Within PBEsol ΔSCF on r²SCAN+rVV10 geometries, a surface Cu atom (bonded to 9 Cu, and to Ge of the adsorbate; level with the adsorbate-free surface's top heavy atom; one of 3 alike) beside reacted GeH2 (split into Ge (on Cu) and 2 × H (on Cu)) on Cu(111) (clean surface) (coverage 1.14 × 10¹⁴ cm⁻²) (remark: its lab check passed, but had no case like this; other products may be lower) is found to have a binding energy of the Cu 2p3/2 photoemission line (zero at the Fermi level, calibrated using one measured line) of 932.90 eV and a ΔEB(Cu 2p3/2) relative to the substrate line of 0.08 eV.

Within DFT (r2SCAN), Rh (metallic rhodium) [Fm3̄m] ([110] tensile deformation with full transverse and shear relaxation) is found to have a deformation energy ΔE at 1% strain in tension of 1.7 meV/atom, a deformation energy ΔE at 2.5% strain in tension of 10.4 meV/atom, a deformation energy ΔE at 5% strain in tension of 37.4 meV/atom, a deformation energy ΔE at 7.5% strain in tension of 74.2 meV/atom, a deformation energy ΔE at 8.8% strain in tension of 94.2 meV/atom and a deformation energy ΔE at 10% strain in tension of 114.3 meV/atom.

KAu₄In₆ [P6̄m2] (at the r2SCAN equilibrium geometry) was studied in hybrid DFT (HSE06), where its (ρ₀λ)_a, constant mean free path equals 21.6 ×10⁻¹⁶ Ω m², its (ρ₀λ)_c, constant mean free path equals 12.9 ×10⁻¹⁶ Ω m² and its ρ×λ figure of merit (constant mean free path, from the isotropic average of the conductivity tensor) equals 17.7 ×10⁻¹⁶ Ω m².

the elementary step CCCC* + * → CCC* + C* on Mo(321) was studied in RPBE//rev-vdW-DF2 (remark: not checked against measurements), where its ΔrE for separately adsorbed species equals -0.26 eV.

Within HISS, one N atom replacing one O atom in a-InGaZnO₄ cooled at a rate of 270 K ps⁻¹ (fourfold-coordinated O site, originally 1.83 Å from Ga, 2.02 Å from Zn, 2.14 and 2.21 Å from two In) (remark: a learned potential made the glass; not checked against measurements, and a related check on crystals missed; one site in one model) is found to have a reaction energy for filling the oxygen vacancy with ½N₂ (charge state 0 → -1, Fermi level at the CBM, negative if favorable) of -0.85 eV and a reaction energy for filling the oxygen vacancy with ½N₂ (charge state +2 → -1, Fermi level at the CBM, negative if favorable) of -1.97 eV.

an isolated pair of neutral Zn and Bi atoms (lowest electronic state found, relative to the separate atoms) was studied in scalar-relativistic MP2 (remark: not checked against measurements; lacks spin-orbit coupling, which matters here), where its E_int at R = 1.8 Å equals 5.955 eV, its E_int at R = 2 Å equals 2.380 eV, its E_int at R = 2.2 Å equals 1.012 eV, its E_int at R = 2.4 Å equals 0.405 eV, its E_int at R = 2.6 Å equals 0.081 eV and its E_int at R = 2.8 Å equals -0.017 eV.

Within DFT (r2SCAN), monoclinic (P21/c) HfO2 with Gd on 6.25% of the cation sites, Ce on 3.12% of the cation sites and compensating vacancies on 1.56% of the O sites (stress-free, one quasi-random Hf29Gd2CeO63 cell) (remark: not checked against measurements) is found to have an average ion-clamped dielectric constant ε∞ of 4.59.

gallium-doped Hf₀.₅Zr₀.₅O₂ in the polar Pca2_1 phase, Ga on 6.25% of cation sites with compensating V_O on 1.56% of O sites ((111) film, equibiaxial strain 0%, one SQS realization, cell contents Hf₁₅Zr₁₅Ga₂O₆₃) was studied in r²SCAN+rVV10, where its volumetric mass density equals 8.088 g/cm^3 and its effective phonon frequency of the polar modes equals 292 cm^-1.

Within transition-state theory on ωB97M-V//r²SCAN+rVV10, the reaction C4H12NOSi* + H* → C4H13NOSi at a full inhibitor layer of bis(dimethylamino)dimethylsilane (bound by SiMe2(NMe2)2 + H* → SiC4H12N* + C2H7N; 1.7 per nm²) on OH-terminated amorphous HfO₂ (6.7 OH nm⁻²) (slab cell with a surface area of 1.19 nm²) (remark: r2SCAN+rVV10 missed its lab check on layers' densities and losses; one patch of a glass that a learned potential made) is found to have a log10 of the site-normalized net reaction rate in s⁻¹ at 150 °C, with competing channels neglected of -11.9, a log10 of the site-normalized net reaction rate in s⁻¹ at 250 °C, with competing channels neglected of -6.0, a log10 of the site-normalized net reaction rate in s⁻¹ at 350 °C, with competing channels neglected of -2.0 and a log10 of the site-normalized net reaction rate in s⁻¹ at 450 °C, with competing channels neglected of 0.9.

the gas-phase dissociative ionization e⁻ + GeEt2 → GeEt + C2H5⁺ + 2 e⁻ was studied in B2GP-PLYP-D3(BJ)//ωB97X-D3(BJ) (remark: not checked against measurements), where its thermochemical threshold at 0 K equals 10.61 eV.

An O atom (bonded to 3 In and 1 Zn; to 3 In without the defect; 2.72 Å from the defect) at an O vacancy holding one H (charge -1; as H on metal; the missing O was bonded to 3 In; nearest metals In at 1.9 Å, In at 2.2 Å, In at 2.4 Å, In at 2.5 Å and Ga at 3.6 Å) in amorphous In-Ga-Zn-O (In:Ga:Zn = 5:1:6) was studied in DFT (r2SCAN) (remark: such values missed their lab check; a learned potential made the glass; it may ionize in a larger cell; metals trap two of the electrons, and in HSE06 such forms are almost never as stable as charge +1; includes a lasting rearrangement of the glass), where its ¹⁷O QCC (C_Q) equals 1.86 MHz and its quadrupolar asymmetry equals 0.82.

Within harmonic transition-state theory on optB88-vdW//rev-vdW-DF2, CH₂NCH₂CH₂N* → CHNCH₂CH₂N* + H* on Al/Ni-terminated NiAl(110) (remark: the same calculation in rev-vdW-DF2 missed its lab check on barriers) is found to have a log10 of the forward rate constant in s⁻¹ at 200 °C of 5.6, a log10 of the forward rate constant in s⁻¹ at 300 °C of 7.0, a log10 of the forward rate constant in s⁻¹ at 400 °C of 8.0 and a log10 of the reverse rate constant in s⁻¹ at 300 °C, per site at unit coverages of 6.2.